DFT results

Eu3Ga8 (Immm, No. 71) by DFT (r2SCAN) => distance between nearest gallium atoms 2.45 Å, Eu–Ga nearest-neighbor distance 3.27 Å
YPd6Au5 (Cmmm, No. 65) by DFT (r2SCAN) => Pd–Au nearest-neighbor distance 2.79 Å, Y–Pd nearest-neighbor distance 2.85 Å